## InGaZnO$_{4}$ in a low-density amorphous state at 4.75 g/cm³, In atom (bonded to 4 O at 2.04 to 2.14 Å), pristine, quenched model 4
HSE06 on r2SCAN geometries results
remark: such values missed their lab check, which had only other elements; a learned potential made the glass
¹¹⁵In C_Q: 207 MHz